{"formula": "Sc2Zn3Ga3", "sg": "Pmmm", "xc": "r2SCAN meta-GGA", "formation enthalpy [eV per atom]": -0.5}
{"formula": "AgNa3Br4", "sg": "Pm-3m", "xc": "r²SCAN+rVV10", "formation enthalpy [eV per atom]": -1.5}
{"formula": "Nb2Ti3Hf", "sg": "C2/m", "xc": "r2SCAN meta-GGA", "formation enthalpy [eV per atom]": 0.1}
{"formula": "CoO2", "sg": "C2/m", "xc": "r²SCAN+U", "formation enthalpy [eV per atom]": -0.9}
{"formula": "C5H4N2O5Pb", "sg": "P2_1/c", "xc": "r²SCAN+rVV10", "formation enthalpy [eV per atom]": -0.8}
{"formula": "YWN3", "sg": "Pm", "xc": "r2SCAN meta-GGA", "formation enthalpy [eV per atom]": -1.1}
{"formula": "Rb2Cs2TeSe", "sg": "P4mm", "xc": "r²SCAN+rVV10", "formation enthalpy [eV per atom]": -1.2}
{"formula": "ZnCo4Hf", "sg": "F-43m", "xc": "r2SCAN meta-GGA", "formation enthalpy [eV per atom]": -0.2}
{"formula": "VNpPaO6", "sg": "P-31c", "xc": "r²SCAN+U", "formation enthalpy [eV per atom]": -3.4}
{"formula": "Rb2Pu2Br7", "sg": "Cmmm", "xc": "r²SCAN+rVV10", "formation enthalpy [eV per atom]": -1.9}
{"formula": "C2H9ClFeN3O3S", "sg": "P-1", "xc": "r²SCAN+rVV10", "formation enthalpy [eV per atom]": -0.4}
{"formula": "Li4Ce3USe8", "sg": "R-3m", "xc": "r2SCAN meta-GGA", "formation enthalpy [eV per atom]": -1.8}
{"formula": "Tl2Au2Rb", "sg": "C2/m", "xc": "r2SCAN meta-GGA", "formation enthalpy [eV per atom]": -0.2}
{"formula": "In2NbHf5", "sg": "I4/mmm", "xc": "r2SCAN meta-GGA", "formation enthalpy [eV per atom]": -0.1}
{"formula": "Al4CoSr", "sg": "Pmma", "xc": "r2SCAN meta-GGA", "formation enthalpy [eV per atom]": -0.4}
{"formula": "Ca6Ni2Au", "sg": "Immm", "xc": "r2SCAN meta-GGA", "formation enthalpy [eV per atom]": -0.2}